First-principles data

- Zn substituting for one Al atom at a depth of 5.5 Å in Al-terminated γ-TiAl(110), indices of the four-atom cell: RPBE on rescaled rev-vdW-DF2 geometries (remark: the same calculation in rev-vdW-DF2 missed its lab check on pure metals) Zn_Al defect formation energy with chemical potentials from solid Zn and solid Al 0.44 eV
- substitutional Br impurity at a lattice site 1.9 Å beneath the (100) surface of Pd, Br relaxes off the site: BEEF-vdW on rescaled rev-vdW-DF2 geometries (remark: the same calculation in rev-vdW-DF2 missed its lab check on pure metals; metastable, as the impurity lies over 1 eV lower away from the site) E_sub (Br from HBr(g) − ½H2(g), Pd to Pd(s)) 1.16 eV, segregation energy relative to the equivalent site 3.9 Å below the surface (negative if this site is favored) -0.23 eV
- Mo in place of one Al atom 4.1 Å below the Al/Co-terminated CoAl(110) surface: r²SCAN+rVV10 on rescaled rev-vdW-DF2 geometries (remark: the same calculation in rev-vdW-DF2 missed its lab check on pure metals; the slab may have a lower magnetic state) Mo_Al defect formation energy with chemical potentials from solid Mo and solid Al 2.03 eV
- substitutional As on the Ni site 3.8 Å below the Ni-terminated δ-Ni2Si(100) surface, axes b < a < c, As relaxes off the site: BEEF-vdW on rescaled rev-vdW-DF2 geometries (remark: the same calculation in rev-vdW-DF2 missed its lab check on pure metals; the clean slab may be magnetic; a host atom moved far off its site) substitution energy ΔE_sub (As source: AsH3 gas minus 3/2 H2, Ni sink: bulk ferromagnetic Ni) 1.26 eV
- substitutional Ti impurity at a lattice site 4.6 Å beneath the (111) surface of Pt: r²SCAN+rVV10 on rescaled rev-vdW-DF2 geometries (remark: the same calculation in rev-vdW-DF2 missed its lab check on pure metals) Ti_Pt defect formation energy with chemical potentials from solid Ti and solid Pt -4.29 eV
- substitutional I impurity at a lattice site 2.4 Å beneath the (111) surface of Al, I relaxes off the site: r²SCAN+rVV10 on rescaled rev-vdW-DF2 geometries (remark: the same calculation in rev-vdW-DF2 missed its lab check on pure metals; in this small cell a structure with slid planes lies lower) E_sub (I from HI(g) − ½H2(g), Al to Al(s)) 2.71 eV, segregation energy relative to the equivalent site 4.7 Å below the surface (negative if this site is favored) -0.28 eV
- Hf in place of one Ta atom in the top plane of the Ta(110) surface: rev-vdW-DF2 (remark: this method missed its lab check on pure metals) Hf_Ta defect formation energy with chemical potentials from solid Hf and solid Ta -0.26 eV, segregation energy relative to the equivalent site 4.6 Å below the surface (negative if this site is favored) -0.64 eV
- S_Pt in PtSi(011) (Si-terminated, site depth 4.0 Å), axes b < a < c: rev-vdW-DF2 (remark: this method missed its lab check on pure metals) incorporation energy of S in place of Pt (vs. gaseous H2S less H2 for S, crystalline Pt for the removed atom) 2.76 eV
- one Hf atom replacing one Si atom 1.5 Å under the Si-terminated (111) face of CoSi2: rev-vdW-DF2 (remark: this method missed its lab check on pure metals; the thin clean slab is slightly more stable with its upper planes slid) Hf_Si defect formation energy with chemical potentials from solid Hf and solid Si 0.29 eV, segregation energy relative to the equivalent site 6.1 Å below the surface (negative if this site is favored) -0.07 eV
- B_Zr in ZrSi2(021) (Si-terminated, site depth 1.1 Å), axes c < a < b, B relaxes off the site: RPBE on rescaled rev-vdW-DF2 geometries (remark: the same calculation in rev-vdW-DF2 missed its lab check on pure metals; metastable, as a structure with a displaced host atom lies over 1 eV lower) substitution energy of B for Zr (B referenced to gas-phase BH3 minus 3/2 H2, Zr to solid Zr) 3.58 eV
- substitutional Zn impurity at a lattice site 2.2 Å beneath the (111) surface of Ir: RPBE on rescaled rev-vdW-DF2 geometries (remark: the same calculation in rev-vdW-DF2 missed its lab check on pure metals) Zn_Ir defect formation energy with chemical potentials from solid Zn and solid Ir -0.24 eV, segregation energy relative to the equivalent site 4.4 Å below the surface (negative if this site is favored) -0.39 eV
- Ti_Nb in NbSi2(10-12) (Si-terminated, site depth 3.3 Å): BEEF-vdW on rescaled rev-vdW-DF2 geometries (remark: the same calculation in rev-vdW-DF2 missed its lab check on pure metals) Ti_Nb defect formation energy with chemical potentials from solid Ti and solid Nb -0.01 eV, segregation energy relative to the equivalent site 4.1 Å below the surface (negative if this site is favored) -0.11 eV